Q: What does r²SCAN give for BiRhS (P213)?
A: The ρ is 9.67 g/cm^3, the formation energy with respect to competing phases is -68 meV/atom and the cohesive energy is 4.05 eV per atom.
In the lab, it shows a density of 9.88 g/cm³ (pyrite-type derivative, 298 K, X-ray density).

Q: What does PBE give for LiBaGdTe3 (Cmcm)?
A: The ρ is 5.71 g/cm^3, the formation energy with respect to competing phases is -19 meV/atom and the cohesive energy is 3.91 eV per atom.